Q: What does r2SCAN+D3(BJ) give for substitutional W on the Mg site in orthorhombic magnesium aluminum oxide (MgAl2O4) [Cmcm] (1 in 6)?
A: The calculated largest gap near E_F is 3.640 eV and the calculated occupied-unoccupied gap is 1.281 eV.

Task: estimate the DFT (r2SCAN) result for rhombohedral HfO3Zn [R3c].
Answer: V/N 11.5 Å³ per atom

Task: estimate the DFT (PBEsol) result for orthorhombic Hg2SSe4Sn4Te [Cmmm].
Answer: density of states N(E) averaged over approximately E_F ± 0.4 eV 0.324 states/eV per atom

Q: What does DFT (PBEsol) give for a neutral Ru-on-Ni antisite (next to 11 Ni and 1 Ru) in RuNi8 [I4/mmm] (27-atom cell)?
A: The density of states N(E) averaged over approximately E_F ± 0.4 eV is 1.524 states/eV per atom, the spin polarization around the Fermi energy is -20.55 % and the maximum site-projected spin moment is 0.798 Bohr magnetons.